formula; symmetry; case; functional; density of electronic states g(E) within roughly 0.4 eV on either side of the Fermi level [states/eV per atom]
Zr2CoGe2; C2/m; Hf substituting for Zr (15-fold site), 8.33% Hf; HISS; 0.377
Ca₂LaIr; #62; -; r²SCAN-L; 0.822
Pt₃Ag; #187; neutral missing platinum atom (next to 3 Ag and 9 Pt), 36 atoms/cell; r²SCAN+rVV10; 1.044
Y5Ge3; P63/mcm; -; HSE12s; 0.451